crystal	system	method	remark	isotropic ¹⁴N hyperfine coupling a [MHz]	axial ¹⁴N hyperfine coupling b (A∥ = a + 2b) [MHz]	quadrupole coupling eQVzz/h of ¹⁴N [MHz]	net spin on the atom (in its Voronoi cell) [electrons]
beta-silicon nitride	vacancy–Si defect pair (V_N–Si_N), charge -1, spin 1/2, on the N site with 3 Si at a mean 1.74 Å and the N site with 3 Si at a mean 1.74 Å, about C1 symmetry, nucleus: N with 3 Si at 1.71 to 1.77 Å, 4.65 Å from the atom with the most spin	PBEsol on HSE06 geometries	this charge is never the stable one	9.29	1.99	-1.72	0.040